{"formula": "a-GeSe", "case": "one H2O molecule", "xc": "r2SCAN+rVV10", "remark": "not checked against measurements; a learned potential made the glass; in some cells a lower path may be missing, or what the saddle joins is unconfirmed, or the barrier is only a lower bound for its path", "5-cell median of the bottleneck energy on the easiest permeation path through the glass, relative to the permeant in vacuum [eV]": 0.61, "ZPE-corrected permeation barrier (highest point on the lowest-barrier path through the glass, relative to the free gas, median of 5 cells) [eV]": 0.67, "overall diffusion barrier along the optimal minimum-energy path (MEP) through the glass, referenced to the lowest-energy site (5-cell median) [eV]": 1.10, "migration energy Em including zero-point energy (highest point of the easiest path across the glass, relative to the most stable site, 5-cell median) [eV]": 1.08}
{"formula": "a-SnO₂", "case": "one triplet O2 molecule, at one cell's bottleneck, in a ring of 6 Sn and 6 O atoms, centred 1.28 Å from the nearest atom of the undisturbed glass, closest contact O to O 2.15 Å", "xc": "PBE0-D3(BJ) on r2SCAN+rVV10 geometries", "remark": "not checked against measurements; a learned potential made the glass; bonds of the glass change; the search can miss sites where the gas takes an electron or reacts; a lower path may be missing; the top is approximate, as no saddle converged", "ETS − E_gas for permeation (TS: highest point of the easiest path through the glass, gas: free-gas reference state) [eV]": 4.49, "diffusion barrier (highest point on the lowest-barrier path through the glass, relative to the lowest-energy site) [eV]": 2.46}
{"formula": "amorphous Hf2Si2O5N2", "case": "one triplet O2 molecule", "xc": "PBE0-D3(BJ) on r2SCAN+rVV10 geometries", "remark": "not checked against measurements; a learned potential made the glass; the search can miss sites where the gas takes an electron or reacts; for the intact gas, which may also react with the glass; may be too low, as a cell with no path isn't counted; in some cells what the saddle joins is unconfirmed, or the gas is partly an ion, which semilocal DFT favours, or some of the gas's spin passes to the glass, or the top is approximate, as no saddle converged", "4-cell median of the bottleneck energy on the easiest permeation path through the glass, relative to the permeant in vacuum [eV]": 2.83, "overall diffusion barrier along the optimal minimum-energy path (MEP) through the glass, referenced to the lowest-energy site (4-cell median) [eV]": 2.48}
{"formula": "a-GeSe₂", "case": "one CH4 molecule", "xc": "PBE0-D3(BJ) on r2SCAN+rVV10 geometries", "remark": "not checked against measurements; a learned potential made the glass; in some cells the gas only turns or shifts at the saddle, or the barrier is only a lower bound for its path, or a lower path may be missing", "5-cell median of the bottleneck energy on the easiest permeation path through the glass, relative to the permeant in vacuum [eV]": 0.71}
{"formula": "amorphous Y2O3", "case": "one N2 molecule, at one cell's bottleneck, in a ring of 4 Y and 4 O atoms, centred 1.33 Å from the nearest atom of the undisturbed glass, closest contact N to O 2.00 Å", "xc": "r2SCAN+rVV10", "remark": "not checked against measurements; a learned potential made the glass; bonds of the glass change; the gas is partly an ion, which semilocal DFT favours; a lower path may be missing", "ETS − E_gas for permeation (TS: highest point of the easiest path through the glass, gas: free-gas reference state) [eV]": 3.56, "zero-point energy (ZPE) correction to the energy barrier for permeation [eV]": 0.07}
{"formula": "a-Al₃O₃N", "case": "one N2 molecule, at one cell's bottleneck, in a ring of 6 Al and 6 O atoms, centred 0.77 Å from the nearest atom of the undisturbed glass, closest contact N to Al 1.92 Å", "xc": "r2SCAN on r2SCAN+rVV10 geometries", "remark": "not checked against measurements; a learned potential made the glass; bonds of the glass change; for the intact gas, which may also react with the glass; a lower path may be missing", "ETS − E_gas for permeation (TS: highest point of the easiest path through the glass, gas: free-gas reference state) [eV]": 5.21, "diffusion barrier (highest point on the lowest-barrier path through the glass, relative to the lowest-energy site) [eV]": 3.81}
{"formula": "amorphous Ta2O5", "case": "one triplet O2 molecule, at one cell's bottleneck, in a ring of 6 Ta and 6 O atoms, centred 1.22 Å from the nearest atom of the undisturbed glass, closest contact O to O 2.34 Å", "xc": "r2SCAN on r2SCAN+rVV10 geometries", "remark": "not checked against measurements; a learned potential made the glass; bonds of the glass change; the search can miss sites where the gas takes an electron or reacts", "ETS − E_gas for permeation (TS: highest point of the easiest path through the glass, gas: free-gas reference state) [eV]": 2.80, "diffusion barrier (highest point on the lowest-barrier path through the glass, relative to the lowest-energy site) [eV]": 2.88}
{"formula": "amorphous hydrogenated silicon-rich nitride (SiN:H) with 13 atomic percent hydrogen (simulation cell Si₅₂N₅₆H₁₆)", "case": "one NH3 molecule, closest guest–host pair H···N at 1.57 Å, in one cell's bottleneck centred 1.74 Å from the nearest atom of the glass without the guest", "xc": "r2SCAN on r2SCAN+rVV10 geometries", "remark": "not checked against measurements; the glass is a bond-switching model; for the intact gas, which may also react with the glass; the gas reacts beyond the saddle; a lower path may be missing", "ETS − E_gas for permeation (TS: highest point of the easiest path through the glass, gas: free-gas reference state) [eV]": 4.69, "diffusion barrier (highest point on the lowest-barrier path through the glass, relative to the lowest-energy site) [eV]": 4.96}
{"formula": "a-MgAl₂O₄", "case": "one Ar atom, at one cell's bottleneck, in a ring of 4 Al, 1 Mg and 5 O atoms, centred 1.57 Å from the nearest atom of the undisturbed glass, closest contact Ar to O 2.48 Å", "xc": "r2SCAN on r2SCAN+rVV10 geometries", "remark": "not checked against measurements; a learned potential made the glass; bonds of the glass change; a lower path may be missing", "ETS − E_gas for permeation (TS: highest point of the easiest path through the glass, gas: free-gas reference state) [eV]": 4.72, "diffusion barrier (highest point on the lowest-barrier path through the glass, relative to the lowest-energy site) [eV]": 3.89}
{"formula": "amorphous Al2SiO5", "case": "one Ne atom, at one cell's bottleneck, in a ring of 4 Al, 2 Si and 6 O atoms, centred 1.86 Å from the nearest atom of the undisturbed glass, closest contact Ne to O 2.25 Å", "xc": "r2SCAN on r2SCAN+rVV10 geometries", "remark": "not checked against measurements; a learned potential made the glass", "ETS − E_gas for permeation (TS: highest point of the easiest path through the glass, gas: free-gas reference state) [eV]": 1.74, "diffusion barrier (highest point on the lowest-barrier path through the glass, relative to the lowest-energy site) [eV]": 1.73}
{"formula": "B/P co-doped amorphous silica (3 B and 2 P per 14 Si, Si₂₈B₆P₄O₇₅ supercell)", "case": "one triplet O2 molecule, at one cell's bottleneck, in a ring of 5 Si, 3 B, 2 P and 10 O atoms, centred 2.05 Å from the nearest atom of the undisturbed glass, closest contact O to B 2.48 Å", "xc": "r2SCAN on r2SCAN+rVV10 geometries", "remark": "not checked against measurements; the glass is a bond-switching model; the search can miss sites where the gas takes an electron or reacts", "ETS − E_gas for permeation (TS: highest point of the easiest path through the glass, gas: free-gas reference state) [eV]": 0.95, "diffusion barrier (highest point on the lowest-barrier path through the glass, relative to the lowest-energy site) [eV]": 1.02}
{"formula": "a-La₂Si₂O₇", "case": "one H2 molecule, at one cell's bottleneck, in a ring of 3 La, 2 Si and 5 O atoms, centred 1.97 Å from the nearest atom of the undisturbed glass, closest contact H to O 1.99 Å", "xc": "rev-vdW-DF2 on r2SCAN+rVV10 geometries", "remark": "not checked against measurements; a learned potential made the glass; bonds of the glass change; the barrier is only a lower bound for its path; a lower path may be missing", "ETS − E_gas for permeation (TS: highest point of the easiest path through the glass, gas: free-gas reference state) [eV]": 0.93, "diffusion barrier (highest point on the lowest-barrier path through the glass, relative to the lowest-energy site) [eV]": 1.14}